DFT results

Formula	Space group	Case	Theory	Strain energy E_s [meV atom⁻¹]	Uniaxial stress (+ tensile, − compressive) [GPa]
LaTaO4	Cmc21	+2% uniaxial strain along [010], other dimensions held	GGA-PBEsol	2.239	2.584